{"formula": "Al1 Cu1", "sg": "C2/m", "case": "Ru replacing Cu, Cu(4i) site with d_NN = 2.38 Å (to Al), cell angle β = 125°", "xc": "RPBE", "remark": "not checked against measurements", "formation energy relative to that of Ru's most stable site (extreme Cu-rich limit, where a native defect costs no energy) [eV]": 0.04, "formation energy relative to that of Ru's most stable site (extreme Al-rich limit, where a native defect costs no energy) [eV]": 0.04, "formation energy relative to that of Ru's most stable site (chemical potentials midway between their two extremes) [eV]": 0.04}
{"formula": "CoSi2", "sg": "Fm-3m", "case": "Ru on Co's site", "xc": "GGA-PBEsol", "remark": "not checked against measurements", "formation energy relative to that of Ru's most stable site (extreme Co-rich limit, where a native defect costs no energy) [eV]": 0.59, "formation energy relative to that of Ru's most stable site (extreme Si-rich limit, where a native defect costs no energy) [eV]": 0.00, "formation energy relative to that of Ru's most stable site (chemical potentials midway between their two extremes) [eV]": 0.16}
{"formula": "zirconium trialuminide", "sg": "I4/mmm", "case": "Ru replacing Al, Al site (4c) in the ZrAl3-type structure", "xc": "RPBE", "remark": "not checked against measurements", "formation energy relative to that of Ru's most stable site (extreme Al-rich limit, where a native defect costs no energy) [eV]": 1.42, "formation energy relative to that of Ru's most stable site (extreme Zr-rich limit, where a native defect costs no energy) [eV]": 0.00, "formation energy relative to that of Ru's most stable site (chemical potentials midway between their two extremes) [eV]": 0.00}
{"formula": "titanium trialuminide", "sg": "I4/mmm", "case": "Ru replacing Ti, tetragonal D0_22-ordered, space group I4/mmm (No. 139)", "xc": "GGA-PBEsol", "remark": "not checked against measurements", "formation energy relative to that of Ru's most stable site (extreme Al-rich limit, where a native defect costs no energy) [eV]": 0.00, "formation energy relative to that of Ru's most stable site (extreme Ti-rich limit, where a native defect costs no energy) [eV]": 0.10, "formation energy relative to that of Ru's most stable site (chemical potentials midway between their two extremes) [eV]": 0.00}
{"formula": "nickel monoaluminide", "sg": "Pm-3m", "case": "Ru replacing Al", "xc": "RPBE", "remark": "not checked against measurements", "formation energy relative to that of Ru's most stable site (extreme Ni-rich limit, where a native defect costs no energy) [eV]": 0.84, "formation energy relative to that of Ru's most stable site (extreme Al-rich limit, where a native defect costs no energy) [eV]": 2.65, "formation energy relative to that of Ru's most stable site (chemical potentials midway between their two extremes) [eV]": 1.74}
{"formula": "titanium disilicide", "sg": "Fddd", "case": "Ru replacing Si, axes labelled so that c > b > a", "xc": "RPBE", "remark": "not checked against measurements", "formation energy relative to that of Ru's most stable site (extreme Ti-rich limit, where a native defect costs no energy) [eV]": 0.03, "formation energy relative to that of Ru's most stable site (extreme Si-rich limit, where a native defect costs no energy) [eV]": 5.07, "formation energy relative to that of Ru's most stable site (chemical potentials midway between their two extremes) [eV]": 2.55}
{"formula": "Al1 Mo3", "sg": "Pm-3n", "case": "Ru replacing Al", "xc": "GGA-PBEsol", "remark": "not checked against measurements", "formation energy relative to that of Ru's most stable site (extreme Mo-rich limit, where a native defect costs no energy) [eV]": 0.00, "formation energy relative to that of Ru's most stable site (extreme Al-rich limit, where a native defect costs no energy) [eV]": 2.36, "formation energy relative to that of Ru's most stable site (chemical potentials midway between their two extremes) [eV]": 1.00}
{"formula": "scandium trialuminide", "sg": "Pm-3m", "case": "Ru replacing Sc", "xc": "r²SCAN", "remark": "not checked against measurements", "formation energy relative to that of Ru's most stable site (extreme Al-rich limit, where a native defect costs no energy) [eV]": 0.00, "formation energy relative to that of Ru's most stable site (extreme Sc-rich limit, where a native defect costs no energy) [eV]": 2.96, "formation energy relative to that of Ru's most stable site (chemical potentials midway between their two extremes) [eV]": 1.23}
{"formula": "cobalt monosilicide", "sg": "P213", "case": "Ru replacing Si", "xc": "GGA-PBEsol", "remark": "not checked against measurements; it's magnetic in only some functionals", "formation energy relative to that of Ru's most stable site (extreme Co-rich limit, where a native defect costs no energy) [eV]": 0.55, "formation energy relative to that of Ru's most stable site (extreme Si-rich limit, where a native defect costs no energy) [eV]": 4.63, "formation energy relative to that of Ru's most stable site (chemical potentials midway between their two extremes) [eV]": 2.59}
{"formula": "Ni2Al3", "sg": "P-3m1", "case": "Ru on Ni's site", "xc": "r²SCAN", "remark": "not checked against measurements", "formation energy relative to that of Ru's most stable site (extreme Ni-rich limit, where a native defect costs no energy) [eV]": 0.87, "formation energy relative to that of Ru's most stable site (extreme Al-rich limit, where a native defect costs no energy) [eV]": 0.00, "formation energy relative to that of Ru's most stable site (chemical potentials midway between their two extremes) [eV]": 0.37}
{"formula": "moly disilicide", "sg": "I4/mmm", "case": "Ru replacing Si", "xc": "RPBE", "remark": "not checked against measurements", "formation energy relative to that of Ru's most stable site (extreme Mo-rich limit, where a native defect costs no energy) [eV]": 0.00, "formation energy relative to that of Ru's most stable site (extreme Si-rich limit, where a native defect costs no energy) [eV]": 7.35, "formation energy relative to that of Ru's most stable site (chemical potentials midway between their two extremes) [eV]": 3.33}